Relaxed structures from a DFT study of interstitial O near the interface of amorphous HfO2 on amorphous InGaZn4O7

They can include metastable forms and reference structures, such as a clean host or a free molecule. Learned potentials proposed many of the starting structures, and made any amorphous part.

A periodic cell (Ga11Hf40In11O158Zn44, charge +1, net moment 1 μB), relaxed in r2SCAN:
264
Lattice="11 0 0 0 11 0 0 0 26.5684" pbc="T T T"
O 4.422 8.673 0.203
O 8.942 9.517 0.413
O 10.891 6.911 0.508
O 2.989 6.484 0.662
In 1.545 2.484 0.863
O 6.522 8.836 0.916
O 10.298 9.315 0.924
Zn 7.371 7.054 1.081
Zn 0.36 10.885 1.188
O 6.194 5.517 1.31
Zn 5.715 1.917 1.406
O 5.268 0.024 1.527
O 1.355 4.436 1.496
Zn 2.864 8.298 1.529
In 7.607 10.652 1.641
O 1.961 9.933 1.655
Zn 4.437 5.925 2.002
O 10.883 1.606 2.054
Zn 3.424 0.049 2.201
Zn 10.246 7.699 2.196
O 7.737 1.548 2.4
O 2.666 1.823 2.515
O 5.326 3.333 2.592
O 8.928 4.138 2.706
Zn 6.946 4.336 2.696
Zn 5.453 9.077 2.714
Ga 9.309 2.368 2.815
O 8.436 7.255 2.752
O 4.213 7.7 2.924
Zn 1.455 5.148 3.241
O 3.425 5.382 3.646
O 7.022 9.93 3.594
Zn 0.996 1.833 3.743
O 0.123 6.512 3.66
In 3.716 3.22 3.813
O 10.261 9.178 3.938
O 4.097 10.465 4.014
In 9.016 5.711 4.156
Zn 5.83 0.28 4.435
O 9.979 1.867 4.541
O 1.697 3.513 4.472
Zn 8.281 8.713 4.461
O 7.072 4.882 4.623
O 2.197 8.344 4.594
Ga 3.587 6.982 4.681
Ga 0.409 7.973 4.787
Zn 10.17 10.936 4.752
O 5.037 2.053 5.045
O 1.329 0.299 5.093
Ga 2.776 10.013 5.167
Zn 6.385 3.36 5.497
O 8.282 7.201 5.662
O 5.055 7.38 5.725
Zn 1.048 4.698 5.949
O 10.054 4.967 5.874
Zn 9.581 3.07 6.133
Zn 6.524 6.144 6.114
O 8.897 10.376 6.109
O 2.406 6.096 6.259
O 6.035 10.851 6.399
Ga 1.205 1.363 6.645
O 0.103 7.925 6.59
O 7.784 2.423 6.732
Zn 4.699 1.3 6.799
Zn 5.375 8.985 6.761
O 0.476 3.006 6.941
O 5.343 4.49 6.874
O 3.326 9.512 6.889
Ga 7.717 0.506 6.955
In 9.463 6.588 7.341
O 2.87 1.15 7.406
Zn 10.225 9.57 7.39
Zn 3.722 5.302 7.508
Zn 1.993 7.672 7.571
O 0.087 0.33 7.688
O 7.614 5.548 7.958
In 6.584 3.671 8.429
O 6.358 8.356 8.357
O 5.247 2.028 8.517
Ga 2.678 10.477 8.469
Zn 0.645 3.894 8.739
O 10.689 5.577 8.73
O 7.721 0.287 8.762
O 3.49 6.92 8.841
O 9.41 8.395 8.754
O 1.446 9.124 8.814
O 2.609 4.165 8.883
Zn 3.322 2.376 9.212
Ga 0.235 0.939 9.435
Zn 4.643 8.374 9.465
In 6.74 6.478 9.615
O 4.202 10.268 9.597
Zn 5.751 0.565 9.654
O 2.04 0.795 9.825
O 10.663 2.608 9.812
In 7.721 9.36 9.806
O 5.343 4.912 10.013
In 10.963 8.958 10.328
Zn 8.28 1.379 10.427
O 7.373 3.143 10.406
O 10.108 10.888 10.38
In 3.285 5.532 10.451
Ga 10.29 5.933 10.466
O 8.437 6.138 10.873
O 6.055 8.013 10.866
O 4.084 2.109 11.032
O 0.568 7.115 11.053
O 6.919 10.998 11.103
Zn 5.578 3.374 11.359
In 3.32 0.001 11.527
O 8.951 8.873 11.501
Zn 8.42 4.289 11.641
O 10.42 4.567 11.72
Zn 10.769 2.643 11.772
O 1.579 9.802 11.909
O 2.284 4.604 12.066
O 3.714 6.903 12.091
Zn 2.073 7.968 12.178
Zn 9.406 10.644 12.242
O 9.084 1.617 12.29
Zn 2.748 2.682 12.391
Zn 8.297 7.401 12.55
Ga 5.164 7.964 12.587
O 4.705 9.756 12.577
Zn 6.372 10.793 12.946
O 1.022 1.833 12.959
Zn 0.563 5.461 13.069
O 5.139 4.026 13.153
O 3.705 0.957 13.448
O 6.546 7.03 13.416
O 8.176 4.119 13.561
Zn 3.486 5.141 13.593
Zn 1.038 10.879 13.683
O 6.538 1.629 13.773
O 1.384 7.13 13.772
Ga 8.269 2.287 13.862
O 9.55 6.673 13.873
O 10.206 9.986 13.868
Zn 6.475 5.092 13.98
Zn 10.74 8.136 14.322
O 7.16 9.591 14.27
O 2.951 3.225 14.39
O 10.93 4.28 14.626
Zn 4.069 10.276 14.593
Hf 4.803 2.249 14.665
O 4.514 8.219 14.705
O 2.177 9.734 14.867
Hf 1.133 2.704 14.971
O 9.317 1.538 15.176
Hf 9.278 5.267 15.335
O 3.113 5.771 15.411
Hf 2.573 7.727 15.415
Hf 8.737 10.337 15.358
Hf 6.503 7.851 15.521
O 0.979 0.868 15.59
O 7.263 5.903 15.61
O 4.752 0.699 16.006
O 5.114 3.782 16.019
O 0.638 7.954 16.15
O 8.463 8.355 16.104
O 8.196 3.767 16.225
O 7.519 0.479 16.517
O 10.238 10.013 16.614
O 1.829 3.325 16.8
Hf 1.302 10.289 16.853
O 5.37 6.577 17.005
O 5.864 9.111 16.997
Hf 3.39 4.639 17.083
O 9.809 6.032 17.121
Hf 8.723 2.07 17.214
O 2.892 8.788 17.181
Hf 6.597 4.726 17.366
Hf 10.087 8.042 17.451
Hf 5.836 0.075 17.643
O 1.942 0.705 18.072
O 10.244 3.521 18.063
Hf 4.454 7.93 18.182
O 10.154 1.04 18.284
O 7.24 2.879 18.326
O 2.955 6.225 18.276
Hf 0.907 2.314 18.499
O 4.878 4.272 18.481
O 0.311 9.404 18.638
O 7.678 5.833 18.745
O 8.738 8.671 18.907
O 7.499 0.303 18.978
O 4.731 9.882 18.959
O 5.079 1.496 19.194
O 2.308 3.796 19.221
Hf 9.563 5.113 19.175
O 0.28 6.85 19.31
Hf 9.361 10.61 19.543
O 5.62 7.406 19.815
Hf 1.848 5.683 20.045
Hf 4.179 3.232 20.066
Hf 7.2 1.987 20.292
Hf 7.647 7.663 20.259
O 8.636 3.643 20.384
Hf 1.063 8.77 20.353
O 0.623 1.997 20.509
O 2.38 10.319 20.527
Hf 4.34 10.973 20.538
O 2.767 7.586 20.554
O 10.945 4.67 20.727
O 8.974 1.117 20.836
O 8.985 6.409 20.925
O 10.867 10.342 21.046
O 5.891 3.416 21.091
O 3.322 1.671 21.185
O 3.588 5.036 21.154
O 8.329 9.514 21.279
O 6.158 0.509 21.405
Hf 10.004 2.735 21.551
Hf 4.669 7.374 21.643
Hf 1.569 0.707 21.814
O 4.694 9.437 21.868
O 6.693 7.967 22.134
O 10.949 8.006 22.053
O 1.413 5.982 22.277
Hf 10.235 5.885 22.439
O 7.841 2.513 22.667
O 5.71 5.883 22.662
Hf 6.584 10.017 22.663
Hf 9.845 9.852 22.819
O 10.833 1.148 22.942
Hf 6.545 4.071 22.939
O 1.748 3.319 22.988
O 1.704 9.736 22.977
Hf 2.977 4.745 23.106
O 10.29 3.93 23.194
O 3.545 7.274 23.348
O 8.25 5.471 23.403
Hf 1.514 7.738 23.463
O 4.617 3.507 23.604
O 8.247 10.858 23.571
O 2.329 1.033 23.778
O 8.81 8.245 23.774
Hf 7.096 7.064 24.068
O 5.655 0.621 24.2
O 10.963 6.683 24.419
Hf 0.521 2.489 24.47
O 6.003 8.899 24.489
Hf 7.751 1.522 24.61
O 10.831 9.575 24.663
Hf 4.011 1.938 24.789
Zn 9.111 4.16 24.886
O 2.49 5.691 24.866
O 7.155 3.58 24.954
Hf 1.807 10.447 24.959
O 9.524 2.084 25.092
O 5.586 6.147 25.269
O 2.215 8.459 25.292
Hf 3.904 7.168 25.464
O 2.355 2.954 25.589
Hf 9.853 8.021 25.616
O 10.94 4.088 25.737
O 3.62 0.07 25.78
O 8.18 6.914 25.878
Hf 5.496 10.271 25.948
O 0.819 0.871 26.07
Zn 5.905 4.425 26.238
O 7.162 0.454 26.296
O 5.011 2.675 26.348
Hf 1.122 5.539 26.399

A periodic cell (Ga11Hf40In11O158Zn44, charge +2), relaxed in r2SCAN:
264
Lattice="11 0 0 0 11 0 0 0 26.5684" pbc="T T T"
O 4.369 8.641 0.16
O 9.05 9.759 0.26
O 10.88 6.925 0.514
O 2.97 6.463 0.675
O 10.297 9.322 0.843
In 1.529 2.489 0.86
O 6.657 8.937 0.973
Zn 7.341 7.111 1.1
Zn 0.391 10.875 1.195
O 6.204 5.535 1.313
Zn 5.785 1.88 1.377
O 1.331 4.434 1.5
Zn 2.894 8.311 1.514
O 5.234 0.006 1.551
O 1.959 9.926 1.701
In 7.683 10.654 1.667
O 10.885 1.591 2.048
Zn 4.442 5.954 1.998
Zn 3.41 0.061 2.24
Zn 10.227 7.7 2.194
O 7.75 1.56 2.389
O 2.66 1.838 2.511
O 5.349 3.308 2.555
O 8.932 4.147 2.704
Zn 6.951 4.34 2.696
Zn 5.489 9.105 2.668
Ga 9.32 2.381 2.814
O 8.429 7.264 2.764
O 4.246 7.727 2.919
Zn 1.466 5.157 3.24
O 3.443 5.395 3.635
O 7.032 9.96 3.629
Zn 1 1.848 3.748
O 0.123 6.513 3.652
In 3.733 3.23 3.79
O 10.263 9.178 3.903
O 4.086 10.49 4.04
In 9.019 5.717 4.16
Zn 5.826 0.282 4.449
O 9.987 1.874 4.536
O 1.716 3.524 4.469
Zn 8.273 8.731 4.489
O 7.07 4.889 4.618
O 2.205 8.344 4.584
Ga 3.603 6.996 4.673
Zn 10.18 10.937 4.741
Ga 0.414 7.976 4.77
O 5.047 2.071 5.035
O 1.317 0.297 5.093
Ga 2.768 10.013 5.176
Zn 6.399 3.367 5.505
O 8.283 7.205 5.668
O 5.061 7.386 5.732
Zn 1.056 4.702 5.945
O 10.059 4.972 5.874
Zn 9.587 3.074 6.133
Zn 6.528 6.148 6.118
O 8.904 10.376 6.098
O 2.412 6.101 6.255
O 6.029 10.865 6.419
Ga 1.204 1.365 6.643
O 0.105 7.936 6.575
O 7.79 2.426 6.733
Zn 4.697 1.327 6.793
Zn 5.378 8.993 6.758
Ga 7.724 0.509 6.948
O 0.481 3.01 6.938
O 5.349 4.493 6.88
O 3.318 9.498 6.895
In 9.47 6.59 7.34
O 2.871 1.144 7.398
Zn 10.233 9.572 7.383
Zn 3.722 5.303 7.503
Zn 2.002 7.68 7.557
O 0.089 0.331 7.689
O 7.617 5.552 7.963
In 6.586 3.676 8.436
O 6.362 8.361 8.361
O 5.239 2.037 8.527
Ga 2.677 10.477 8.464
Zn 0.645 3.897 8.737
O 10.692 5.581 8.734
O 7.73 0.29 8.758
O 3.492 6.92 8.842
O 9.416 8.399 8.751
O 1.45 9.122 8.818
O 2.61 4.165 8.887
Zn 3.32 2.378 9.216
Ga 0.235 0.941 9.433
Zn 4.64 8.376 9.454
Zn 5.764 0.551 9.621
In 6.737 6.484 9.615
O 4.202 10.27 9.597
O 2.042 0.8 9.821
O 10.661 2.609 9.81
In 7.73 9.362 9.801
O 5.345 4.915 10.025
In 10.963 8.955 10.319
Zn 8.281 1.38 10.425
O 7.37 3.141 10.412
In 3.286 5.534 10.448
O 10.115 10.887 10.384
Ga 10.287 5.934 10.467
O 8.433 6.142 10.876
O 6.042 8.02 10.869
O 4.069 2.116 11.054
O 0.56 7.118 11.065
O 6.915 10.998 11.091
Zn 5.578 3.375 11.364
In 3.317 0.002 11.51
O 8.948 8.878 11.504
Zn 8.416 4.292 11.638
O 10.416 4.567 11.721
Zn 10.762 2.643 11.768
O 1.586 9.805 11.919
O 2.284 4.605 12.069
O 3.708 6.902 12.105
Zn 2.063 7.966 12.182
Zn 9.42 10.643 12.242
O 9.08 1.612 12.291
Zn 2.738 2.687 12.394
Zn 8.293 7.402 12.547
Ga 5.162 7.965 12.581
O 4.711 9.771 12.592
Zn 6.4 10.793 12.934
O 1.015 1.836 12.961
Zn 0.56 5.458 13.066
O 5.138 4.026 13.162
O 6.539 7.037 13.422
O 3.668 0.94 13.462
O 8.175 4.118 13.56
Zn 3.489 5.15 13.59
Zn 1.047 10.878 13.679
O 6.529 1.629 13.767
O 1.377 7.126 13.78
Ga 8.264 2.286 13.857
O 9.541 6.671 13.873
O 10.209 9.988 13.878
Zn 6.477 5.097 13.975
Zn 10.73 8.133 14.312
O 7.157 9.593 14.274
O 2.951 3.212 14.377
O 10.929 4.276 14.627
Zn 4.074 10.265 14.573
Hf 4.806 2.257 14.675
O 4.504 8.234 14.709
O 2.182 9.731 14.868
Hf 1.126 2.697 14.972
O 9.313 1.539 15.174
Hf 9.275 5.262 15.328
O 3.112 5.767 15.413
Hf 2.565 7.721 15.419
Hf 8.734 10.342 15.357
Hf 6.51 7.851 15.523
O 0.97 0.859 15.588
O 7.259 5.902 15.611
O 4.749 0.682 15.986
O 5.106 3.769 16.029
O 0.627 7.98 16.146
O 8.464 8.354 16.103
O 8.19 3.765 16.225
O 7.51 0.485 16.51
O 10.219 10.024 16.638
O 1.833 3.32 16.794
Hf 1.295 10.28 16.854
O 5.363 6.573 17.003
O 5.864 9.107 16.998
Hf 3.386 4.643 17.097
O 9.809 6.024 17.117
Hf 8.715 2.071 17.209
O 2.886 8.782 17.183
Hf 6.597 4.729 17.368
Hf 10.081 8.03 17.458
Hf 5.83 0.071 17.638
O 1.937 0.702 18.066
O 10.238 3.513 18.069
Hf 4.454 7.929 18.181
O 10.151 1.038 18.287
O 7.235 2.876 18.323
O 2.95 6.229 18.287
Hf 0.908 2.314 18.5
O 4.877 4.276 18.487
O 0.31 9.39 18.637
O 7.678 5.831 18.745
O 8.734 8.658 18.913
O 7.495 0.295 18.97
O 4.728 9.879 18.957
O 5.077 1.494 19.189
O 2.304 3.797 19.216
Hf 9.56 5.112 19.181
O 0.26 6.829 19.305
Hf 9.35 10.597 19.54
O 5.614 7.403 19.82
Hf 4.175 3.232 20.07
Hf 1.837 5.678 20.055
Hf 7.192 1.982 20.279
Hf 7.637 7.661 20.271
O 8.628 3.634 20.386
Hf 1.064 8.772 20.354
O 0.617 1.992 20.506
O 2.375 10.322 20.511
Hf 4.337 10.972 20.535
O 2.752 7.577 20.575
O 10.935 4.662 20.735
O 8.964 1.113 20.834
O 8.96 6.392 20.949
O 10.862 10.341 21.043
O 5.89 3.405 21.094
O 3.316 1.67 21.178
O 3.582 5.026 21.163
O 8.315 9.514 21.273
O 6.152 0.511 21.405
Hf 10 2.728 21.552
Hf 4.665 7.37 21.649
Hf 1.567 0.703 21.809
O 4.682 9.437 21.873
O 10.949 7.996 22.039
O 6.682 7.974 22.147
O 1.403 5.959 22.283
Hf 10.227 5.885 22.453
O 5.734 5.875 22.648
O 7.846 2.51 22.691
Hf 6.561 10.025 22.68
Hf 9.83 9.838 22.803
O 10.832 1.143 22.944
Hf 6.528 4.056 22.94
O 1.734 3.301 22.985
O 1.736 9.722 22.957
Hf 2.967 4.733 23.118
O 10.294 3.92 23.198
O 3.544 7.245 23.351
Hf 1.515 7.73 23.447
O 8.258 5.444 23.458
O 4.611 3.492 23.604
O 8.245 10.842 23.59
O 8.822 8.215 23.745
O 2.34 1.021 23.767
Hf 7.09 7.07 24.08
O 5.67 0.601 24.198
O 10.956 6.675 24.417
Hf 0.533 2.469 24.474
O 6.025 8.893 24.505
Hf 7.726 1.488 24.633
O 10.841 9.567 24.616
Hf 4.025 1.9 24.787
Zn 9.108 4.113 24.868
O 2.473 5.66 24.874
Hf 1.819 10.425 24.944
O 7.147 3.559 24.975
O 9.513 2.094 25.104
O 5.583 6.135 25.267
O 2.163 8.424 25.281
Hf 3.884 7.156 25.478
O 2.372 2.912 25.59
Hf 9.866 8.026 25.594
O 10.956 4.067 25.736
O 3.629 0.048 25.773
O 8.163 6.989 25.901
Hf 5.495 10.206 26.011
O 0.816 0.846 26.056
O 7.119 0.498 26.341
O 5.039 2.675 26.341
Zn 5.901 4.433 26.251
Hf 1.11 5.545 26.41

A periodic cell (Ga11Hf40In11O158Zn44, charge +1, net moment 1 μB), relaxed in r2SCAN:
264
Lattice="11 0 0 0 11 0 0 0 26.5684" pbc="T T T"
O 4.352 8.612 0.238
O 10.961 7.094 0.547
O 2.944 6.468 0.697
O 9.727 9.454 0.846
In 1.434 2.461 0.883
O 6.782 8.85 0.898
Zn 7.402 7.01 1.092
Zn 0.171 10.743 1.064
O 6.191 5.498 1.305
Zn 5.942 1.734 1.427
O 1.271 4.433 1.493
O 1.868 9.942 1.503
O 5.19 10.932 1.529
Zn 2.834 8.325 1.56
In 7.979 10.413 1.582
Zn 4.443 5.966 1.981
O 10.858 1.497 2.058
Zn 3.343 0.021 2.178
Zn 10.192 7.876 2.191
O 7.801 1.357 2.287
O 5.329 3.221 2.443
O 2.624 1.811 2.487
Zn 5.559 9.034 2.501
O 8.872 4.052 2.682
Zn 6.895 4.289 2.696
Ga 9.289 2.292 2.78
O 8.45 7.196 2.763
O 4.241 7.735 2.914
Zn 1.479 5.125 3.244
O 3.464 5.358 3.615
O 7.049 9.881 3.565
Zn 0.988 1.791 3.74
In 3.745 3.165 3.73
O 0.122 6.465 3.65
O 10.261 9.131 3.904
O 3.992 10.546 4.021
In 9.037 5.655 4.115
Zn 5.801 0.174 4.369
O 9.948 1.832 4.524
O 1.725 3.477 4.452
Zn 8.228 8.659 4.48
O 7.065 4.846 4.6
Ga 3.608 6.976 4.645
O 2.191 8.315 4.559
Zn 10.152 10.895 4.734
Ga 0.406 7.913 4.77
O 5.068 2.031 4.991
O 1.266 0.253 5.101
Ga 2.738 9.987 5.173
Zn 6.394 3.328 5.501
O 8.28 7.149 5.662
O 5.05 7.341 5.733
Zn 1.055 4.657 5.921
O 10.052 4.927 5.859
Zn 9.574 3.032 6.113
Zn 6.529 6.108 6.096
O 8.891 10.336 6.101
O 2.399 6.069 6.241
O 6.015 10.817 6.369
Ga 1.187 1.327 6.643
O 0.099 7.904 6.576
Zn 4.687 1.287 6.742
O 7.78 2.387 6.733
Zn 5.369 8.956 6.742
Ga 7.698 0.467 6.932
O 0.472 2.976 6.932
O 5.352 4.468 6.874
O 3.294 9.451 6.887
In 9.469 6.548 7.328
O 2.866 1.101 7.376
Zn 10.218 9.541 7.383
Zn 3.719 5.281 7.482
Zn 1.999 7.655 7.548
O 0.077 0.3 7.701
O 7.626 5.506 7.966
O 6.355 8.329 8.347
In 6.58 3.637 8.427
O 5.233 1.996 8.487
Ga 2.67 10.446 8.462
O 7.704 0.254 8.746
Zn 0.648 3.874 8.724
O 10.691 5.557 8.737
O 3.487 6.892 8.834
O 9.407 8.369 8.757
O 1.444 9.091 8.825
O 2.612 4.139 8.874
Zn 3.325 2.349 9.196
Ga 0.234 0.922 9.44
Zn 4.638 8.347 9.443
Zn 5.753 0.526 9.612
In 6.74 6.451 9.602
O 4.198 10.24 9.589
O 2.043 0.774 9.813
O 10.676 2.595 9.819
In 7.716 9.333 9.801
O 5.341 4.889 10.018
In 10.952 8.938 10.323
Zn 8.268 1.351 10.428
O 7.368 3.117 10.411
In 3.283 5.507 10.441
O 10.102 10.876 10.388
Ga 10.281 5.913 10.469
O 8.428 6.121 10.882
O 6.051 7.989 10.853
O 4.068 2.099 11.034
O 0.545 7.103 11.08
O 6.906 10.98 11.094
Zn 5.571 3.353 11.361
O 8.939 8.862 11.508
In 3.325 10.989 11.52
Zn 8.409 4.271 11.647
O 10.41 4.556 11.736
Zn 10.765 2.632 11.775
O 1.581 9.8 11.922
O 2.278 4.596 12.07
O 3.705 6.889 12.095
Zn 2.065 7.961 12.183
Zn 9.404 10.63 12.245
O 9.078 1.606 12.297
Zn 2.741 2.674 12.398
Zn 8.289 7.384 12.554
Ga 5.164 7.951 12.56
O 4.701 9.739 12.582
Zn 6.369 10.783 12.94
O 1.013 1.836 12.98
Zn 0.554 5.466 13.074
O 5.137 4.016 13.157
O 6.529 7.033 13.428
O 3.707 0.949 13.453
O 8.171 4.117 13.576
Zn 3.487 5.145 13.583
Zn 1.038 10.879 13.689
O 6.537 1.618 13.78
O 1.374 7.139 13.79
Ga 8.266 2.284 13.865
O 9.535 6.68 13.897
O 10.199 9.99 13.883
Zn 6.468 5.089 13.99
Zn 10.733 8.142 14.334
O 7.148 9.596 14.289
O 2.947 3.222 14.41
Zn 4.063 10.272 14.599
Hf 4.801 2.241 14.668
O 10.926 4.295 14.651
O 4.498 8.233 14.745
O 2.165 9.742 14.891
Hf 1.127 2.712 14.987
O 9.307 1.544 15.192
Hf 9.274 5.279 15.36
O 3.111 5.78 15.4
Hf 2.56 7.736 15.435
Hf 8.727 10.346 15.367
Hf 6.482 7.859 15.535
O 0.977 0.879 15.611
O 7.253 5.912 15.622
O 4.749 0.704 16.025
O 5.116 3.785 16.015
O 8.451 8.37 16.129
O 0.624 7.966 16.179
O 8.195 3.778 16.25
O 7.512 0.483 16.536
O 10.232 10.033 16.628
O 1.816 3.338 16.825
Hf 1.294 10.307 16.876
O 5.352 6.58 17.024
O 5.855 9.113 17.023
Hf 3.387 4.642 17.062
Hf 8.715 2.072 17.231
O 9.803 6.054 17.157
O 2.875 8.802 17.208
Hf 6.583 4.73 17.372
Hf 10.064 8.074 17.465
Hf 5.832 0.074 17.658
O 1.926 0.725 18.102
O 10.231 3.527 18.09
Hf 4.43 7.933 18.207
O 10.146 1.056 18.316
O 2.943 6.217 18.266
O 7.244 2.889 18.351
Hf 0.899 2.335 18.536
O 4.858 4.261 18.476
O 0.274 9.447 18.686
O 7.652 5.825 18.752
O 8.72 8.709 18.93
O 7.505 0.314 18.999
O 4.721 9.891 18.981
O 5.084 1.505 19.219
Hf 9.522 5.11 19.183
O 2.292 3.797 19.266
O 0.322 6.908 19.379
Hf 9.371 10.629 19.576
O 5.633 7.435 19.83
Hf 4.17 3.245 20.076
Hf 1.873 5.703 20.057
Hf 7.187 1.988 20.312
Hf 7.645 7.71 20.289
O 8.604 3.672 20.441
Hf 1.042 8.768 20.381
O 2.807 7.633 20.504
O 2.373 10.319 20.543
O 0.602 2.018 20.56
Hf 4.336 10.988 20.555
O 10.935 4.68 20.737
O 8.97 1.133 20.875
O 9.017 6.452 20.868
O 5.887 3.435 21.098
O 3.617 5.085 21.13
O 10.864 10.371 21.114
O 3.303 1.677 21.189
O 8.33 9.539 21.332
O 6.16 0.507 21.419
Hf 9.973 2.745 21.605
Hf 4.664 7.452 21.642
Hf 1.565 0.695 21.821
O 4.686 9.477 21.919
O 10.898 8.037 22.112
O 6.69 7.976 22.161
O 1.436 6.044 22.264
Hf 10.287 5.916 22.359
O 7.828 2.521 22.713
O 5.617 5.896 22.69
Hf 6.59 10.059 22.732
Hf 6.634 4.125 22.895
Hf 9.786 9.935 22.888
O 10.879 1.264 23.016
O 1.715 9.763 23.016
O 1.948 3.493 23.089
Hf 3.231 4.924 23.145
O 10.326 3.961 23.242
O 8.269 5.598 23.279
O 3.511 7.247 23.341
Hf 1.477 7.76 23.503
O 8.226 -0.001 23.605
O 4.745 3.525 23.671
O 2.365 1.088 23.775
O 8.689 8.407 23.906
Hf 7.044 7.088 24.106
O 5.708 0.581 24.167
Hf 0.753 2.628 24.407
O 10.908 6.717 24.467
O 5.913 8.836 24.509
O 10.815 9.613 24.699
Hf 7.46 1.568 24.771
Hf 4.07 1.92 24.814
O 7.374 3.742 24.922
Zn 9.19 4.564 24.888
O 2.463 5.707 24.902
Hf 1.844 10.476 24.994
O 9.562 1.946 25.093
O 5.559 6.127 25.283
O 2.175 8.463 25.294
Hf 3.884 7.206 25.515
O 3.672 0.057 25.74
O 2.531 2.913 25.717
O 10.987 4.084 25.727
Hf 9.82 8.087 25.654
O 8.255 6.775 25.859
O 0.809 0.912 26.037
Hf 5.513 10.121 26.098
O 5.538 2.43 26.155
Zn 6.042 4.407 26.236
O 7.282 0.174 26.261
O 9.032 2.162 26.294
Hf 1.117 5.622 26.453
